r2SCAN molecular dynamics run on initially bare monoclinic HfO2(-111), then modified (O replaced by 2 Cl: 3.1 per nm²), recoil ejection of HfCl from the surface, kick along the outward normal to the group HfCl as a whole with ligands that it shared with its neighbours, which has 4 Hf-O, 1 Hf-Cl and 1 Cl-Hf bonds to the surface and whose Hf lies 2.33 Å below the highest atom, 1.31 nm² cell at 0 K, one trajectory after a recoil of 25.31 eV, the departing fragment being the kicked atoms with any ligands that hung on them, less any that have broken away finished: backward pull on the departing fragment at 10.63 fs = 5.93 eV/Å, backward pull on the departing fragment at 22.72 fs = 6.71 eV/Å, backward pull on the departing fragment at 35.86 fs = 6.46 eV/Å, backward pull on the departing fragment at 49.74 fs = 6.63 eV/Å, backward pull on the departing fragment at 64.61 fs = 5.97 eV/Å, backward pull on the departing fragment at 81.33 fs = 3.92 eV/Å